Al_Si-C_Si in quartz (SiO2) in P3_221 (charge +1, spin 1, about C1 symmetry, nucleus: O with 1 Si at 1.68 Å and 1 Al at 1.81 Å, 4.07 Å from the atom with the most spin) was studied in DD-PBE0 on HSE06 geometries, where its isotropic ¹⁷O HFCC equals -31.1 MHz, its anisotropic ¹⁷O hyperfine coupling constant b (A∥ = a + 2b) equals -65.4 MHz, its ¹⁷O quadrupole coupling constant equals -14.5 MHz and its site spin magnetisation (Voronoi-cell integration) equals 0.865 electrons.
Within r2SCAN+rVV10, HCl on a-HfO2 with 6.7 F per nm² (coverage 0.84 per nm², reacted: split into Cl (on Hf) and H (on O), 1 Cl-H bond opened) (remark: not checked against measurements; one small patch, and a learned potential made the glass; the surface is metastable, as it has a lower form; other products may be lower) is found to have an adsorption energy of the reacted state relative to the gas-phase molecule (negative if exothermic) of -1.43 eV.
An O atom (bonded to 2 In and 1 Zn at 2.06 to 2.09 Å) in low-density non-crystalline InGaZnO4 (mass density 4.75 g/cm³) (defect-free, quenched sample 4) was studied in DFT-r2SCAN (remark: such values missed their lab check; a learned potential made the glass), where its ¹⁷O QCC (C_Q) equals 6.40 MHz and its EFG asymmetry parameter η equals 0.35.
Au_Si-H_i in diamond cubic Si in Fd-3m (charge 0, spin 1, about Cs symmetry, nucleus: Si with 1 H at 1.69 Å, 3 Si at 2.33 to 2.35 Å and 1 Au at 2.55 Å, 2.55 Å from the atom with the most spin) was studied in r2SCAN on HSE06 geometries (remark: the ground state is unsure), where its site spin magnetisation (Voronoi-cell integration) equals 0.095 electrons.
Hf0.5Zr0.5O2:Mn (Pca2₁, 6.25% cation-site substitution, 3.12% of O sites vacant for charge balance) (stress-free, one quasi-random Hf15Zr15Mn2O62 cell, single domain, axis 1 the long one and 3 along the polarization as counted from fluorite) was studied in DFT-HSE06 (remark: not checked against measurements), where its piezoelectric coefficient d33 equals -0.9 pm/V, its piezoelectric coefficient d31 equals -3.4 pm/V, its piezoelectric coefficient d32 equals -2.4 pm/V, its piezoelectric coefficient d15 equals -3.3 pm/V, its piezoelectric coefficient d24 equals 6.1 pm/V and its substrate-clamped piezoelectric response d33,f along c equals -2.55 pm/V.
Within transition-state theory on r2SCAN+rVV10, the reaction H2S(g) → SH* + H* (dissociative adsorption) at two atoms of one trimer (bare As and bare As) on clean InAs(111)B-2×2 (1.92 nm² cell) (remark: this method missed its lab check on barriers) is found to have a log rate (base 10, s⁻¹ per free site) with the gas at 1 Torr as the initial state, at 400 °C of -7.6, a log rate (base 10, s⁻¹ per free site) with the gas at 1 Torr as the initial state, at 550 °C of -5.6, a log rate (base 10, s⁻¹ per free site) with the gas at 1 Torr as the initial state, at 700 °C of -4.3 and a log10 of the surface reaction rate constant in s⁻¹, starting from the adsorbed state, at 400 °C of 0.1.
thermal ALD of Ru on Ru(10-15) from Ru(Me-amd)2(CO)2, then N2H4 (doses: 10 Pa for 2 s then 100 Pa for 10 s, with 5 s purges, Me-amd: N,N'-dimethylacetamidinate) was studied in a mean-field microkinetic model on RPBE//rev-vdW-DF2 (worse than guessing on published processes) (remark: this model missed its lab check; every site acts as a step edge in the model; the precursor already loosens a ligand as it lands; the model has no sink for the precursor's carbon, so any that stays limits growth; no sign that the precursor is stable; near this end, growth that counts as self-limited may still rise with the dose), where its upper temperature limit of the ALD window (scanned from 50 to 400 °C) equals 400 °C.
An In atom (bonded to 5 O; 3.79 Å from the defect) at interstitial H (charge -1; as H on metal; nearest metals In at 1.9 Å, In at 1.9 Å, In at 2.6 Å, In at 2.6 Å and In at 3.8 Å) in amorphous form of In2O3 was studied in DFT-r2SCAN (remark: such values missed their lab check, which had only other elements; a learned potential made the glass; usually not the lowest form at this charge), where its ¹¹⁵In quadrupolar coupling constant C_Q equals -356 MHz and its EFG asymmetry parameter η equals 0.57.